Calculated properties

hexagonal CoZrC (P$\bar{6}$2m), $\mathrm{V_{C}}^{0}$ (9-fold site), periodic cell with 27 atoms
functional: PBEsol
D(E) averaged from about 0.4 eV below to about 0.4 eV above E$_F$: 0.575 states/eV per atom
net magnetic moment of the simulation cell (spin only): 0.000 μ_B
largest single-site spin moment (m$_{max}$): 0.000 μ_B

trigonal AlMoTiN (P$\bar{3}$m1)
functional: r2SCAN
D(E) averaged from about 0.4 eV below to about 0.4 eV above E$_F$: 0.598 states/eV per atom

monoclinic Mo$_2$W$_2$NbS$_{10}$ (Cm)
functional: HSEsol
D(E) averaged from about 0.4 eV below to about 0.4 eV above E$_F$: 0.170 states/eV per atom

monoclinic GaY$_4$AsS$_2$ (P2/m), $\mathrm{V_{As}}^{0}$, periodic cell with 32 atoms
functional: r2SCAN+D3(BJ)
D(E) averaged from about 0.4 eV below to about 0.4 eV above E$_F$: 0.330 states/eV per atom

hexagonal Y$_5$Si$_3$ (P6$_3$/mcm), $\mathrm{Pb_{Si}}$, 1 in every 12 substituted
functional: HSE06
D(E) averaged from about 0.4 eV below to about 0.4 eV above E$_F$: 0.435 states/eV per atom

TiAl2 (Cmmm), In substituting for Ti, 1 in 12
functional: HSE12s
D(E) averaged from about 0.4 eV below to about 0.4 eV above E$_F$: 0.372 states/eV per atom

monoclinic Sn$_3$AlCa$_4$ (C2/c)
functional: r2SCAN+D3(BJ)-ATM
D(E) averaged from about 0.4 eV below to about 0.4 eV above E$_F$: 0.237 states/eV per atom

orthorhombic Ru$_2$WTa$_3$ (Imma)
functional: r2SCAN
D(E) averaged from about 0.4 eV below to about 0.4 eV above E$_F$: 0.680 states/eV per atom

trigonal Pd$_3$Mg$_2$Sb (P$\bar{3}$m1)
functional: LDA
D(E) averaged from about 0.4 eV below to about 0.4 eV above E$_F$: 0.338 states/eV per atom

1T-NbS$_2$, $\mathrm{As_{S}}$, 1 in every 18 substituted
functional: HSE06+D3(BJ)
remark: doubtful: the cells may differ in a second way, such as a distortion that only some of them made, so their differences needn't come from the stated change
D(E) averaged from about 0.4 eV below to about 0.4 eV above E$_F$: 0.297 states/eV per atom

L12 TiAl3 (Pm-3m), Bi substituting for Ti, 1 in 8
functional: PBEsol
D(E) averaged from about 0.4 eV below to about 0.4 eV above E$_F$: 0.583 states/eV per atom

orthorhombic La$_2$Te$_5$ (Cmcm)
functional: optB88-vdW
D(E) averaged from about 0.4 eV below to about 0.4 eV above E$_F$: 0.243 states/eV per atom

triclinic Hf$_8$C$_3$N$_3$ (P$\bar{1}$)
functional: LDA
D(E) averaged from about 0.4 eV below to about 0.4 eV above E$_F$: 0.450 states/eV per atom

hexagonal Ga$_3$Ti$_{10}$As$_3$ (P$\bar{6}$2m), $\mathrm{V_{Ti}}^{0}$ (next to 3 As, 3 Ga and 2 Ti), periodic cell with 48 atoms
functional: HSE12
D(E) averaged from about 0.4 eV below to about 0.4 eV above E$_F$: 0.400 states/eV per atom

orthorhombic Pt$_3$Ru$_5$ (Cmm2)
functional: HSE06
D(E) averaged from about 0.4 eV below to about 0.4 eV above E$_F$: 0.917 states/eV per atom

Al3InSbTe3 (Immm)
functional: WC
D(E) averaged from about 0.4 eV below to about 0.4 eV above E$_F$: 0.335 states/eV per atom

orthorhombic ZnBeSi$_2$P$_4$ (Ama2)
functional: optB86b-vdW
D(E) averaged from about 0.4 eV below to about 0.4 eV above E$_F$: 0.070 states/eV per atom

Zr3S4Te2 (P3m1), neutral Zr vacancy (site 2 of 3), 36-atom cell
functional: r2SCAN+D3(BJ)
remark: doubtful: the cell, or its vacuum, may be too small for this result
D(E) averaged from about 0.4 eV below to about 0.4 eV above E$_F$: 0.197 states/eV per atom

hexagonal Co$_6$MgP$_4$ (P$\bar{6}$m2), $\mathrm{C_{P}}$ (9-fold site), 1 in every 12 substituted
functional: PBEsol
D(E) averaged from about 0.4 eV below to about 0.4 eV above E$_F$: 0.562 states/eV per atom

monoclinic ordered SnS$_{0.75}$Se$_{0.75}$Te$_{0.5}$ (Pm)
functional: rev-vdW-DF2
D(E) averaged from about 0.4 eV below to about 0.4 eV above E$_F$: 0.286 states/eV per atom

monoclinic WTa$_3$C$_4$ (C2/m)
functional: r2SCAN+SOC
D(E) averaged from about 0.4 eV below to about 0.4 eV above E$_F$: 0.337 states/eV per atom

NbNi2Sn (Fm-3m), In substituting for Sn, 1 in 8
functional: r2SCAN
D(E) averaged from about 0.4 eV below to about 0.4 eV above E$_F$: 0.560 states/eV per atom

monoclinic Cu$_2$BaSi (C2/m)
functional: r2SCAN
D(E) averaged from about 0.4 eV below to about 0.4 eV above E$_F$: 0.392 states/eV per atom

Pd2AuZn (P4/mmm), neutral Pd-on-Zn antisite, 32-atom cell
functional: HSE06
D(E) averaged from about 0.4 eV below to about 0.4 eV above E$_F$: 0.211 states/eV per atom